{"formula": "MnRh3Sb4 (manganese rhodium antimonide)", "sg": "Aem2, #39", "xc": "r2SCAN+rVV10", "theoretical density [g cm⁻³]": 9.19, "cohesive energy of the solid [eV per atom]": 4.44, "D(E_F) [per eV per atom]": 0.446}
{"formula": "intermetallic MnCo3", "sg": "Pm-3m, #221", "xc": "DFT (PBEsol)", "theoretical density [g cm⁻³]": 9.47, "energy relative to competing phases [meV atom⁻¹]": 69, "D(E_F) [per eV per atom]": 1.35}
{"formula": "BaAu3GaS4 (barium gold gallium sulfide)", "sg": "Pna21, #33", "xc": "r2SCAN meta-GGA", "theoretical density [g cm⁻³]": 6.63, "energy relative to competing phases [meV atom⁻¹]": 20, "cohesive energy of the solid [eV per atom]": 3.86}
{"formula": "FeCN4H7S", "sg": "P-1", "xc": "r2SCAN+rVV10", "theoretical density [g cm⁻³]": 1.90, "energy relative to competing phases [meV atom⁻¹]": 65, "cohesive energy of the solid [eV per atom]": 3.93}